First-principles data

compound	space group	case	theory	remark	electron work function [eV]
YMn₂Si₂ (100)	I4/mmm, No. 139	5.8 Å film	DFT (PBEsol)	-	4.17
Co4NiCu2	R3m	(11-20) surface, 3.7 Å film	r2SCAN meta-GGA	-	4.38
BaAu₂GaGe (100)	P4/nmm, No. 129	4.6 Å film	HSE06 hybrid DFT	doubtful	2.94
Rh₃Sn₄	-	slab model of the (100) surface, about 12 Å thick, with Cu for the outermost Rh	HISS	-	4.35
BaPt₄Si₄	-	slab model of the (100) surface, about 13 Å thick (on the ordered crystal's own axes)	DFT (PBEsol)	-	4.29
VW	-	slab model of the (100) surface, about 8 Å thick	DFT (PBEsol)	-	3.88
Nb₂Rh (100)	I4/mcm, No. 140	6.2 Å film	DFT (PBEsol)	-	3.98
indium(I) selenide (0001)	P6₃/mmc, No. 194	16.9 Å film	r²SCAN-L	-	3.35
Au₂Cu (010)	Pnma, No. 62	8.0 Å film	r2SCAN meta-GGA	doubtful	4.83
BaAuSn	-	(11-20) film, about 12 Å thick, with Pb for the outermost Sn	TM	-	3.48
ordered YTe₀.₅Se₀.₅ (110)	P4mm, No. 99	8.7 Å film	WC	-	2.70
W2Rh3Zn	P4/mmm	(110) surface, 5.9 Å film	r²SCAN+SOC	-	4.72
Ca₂Ag (101̄0)	P6̄2m, No. 189	21.2 Å film	DFT (PBEsol)	-	2.77
Nb₂W₃Mo₄ (0001)	P3̄m1, No. 164	16.6 Å film	HISS+SOC	-	4.21
Ca₂AlF₈	-	slab model of the (100) surface, about 13 Å thick (on the ordered crystal's own axes), with Sr for the outermost Ca	DFT (PBEsol)	-	6.74
La₄YSe₅ (001)	I4/m, No. 87	6.0 Å film	DFT-LDA	-	3.12